Simulation summary

lanthanum bismuth oxide La3BiO7 (space group #63)
functional: r²SCAN
theoretical band gap: 1.83 eV

B20 osmium monosilicide
functional: r²SCAN
theoretical band gap: 0.61 eV
expt.: band gap = 0.34 eV (direct)

sinhalite (AlBMgO4)
functional: r²SCAN+rVV10
formation energy: -3.08 eV/atom

sodium orthothioborate (Na3BS3) (space group #15)
functional: HSE
theoretical least direct gap: 3.77 eV

barium zinc oxide BaZn2O3 (space group #71)
functional: HSE
theoretical least direct gap: 3.72 eV

lithium calcium phosphide LiCaP (space group #62), (210)-oriented surface
functional: r²SCAN
ionization potential: 4.26 eV

B2K2S7 (space group #15)
functional: r²SCAN
density: 2.13 g/cm³
energy above competing phases: -19 meV/atom
cohesive energy: 3.93 eV/atom

CuSScSe (space group #12)
functional: HSE
theoretical band gap: 1.68 eV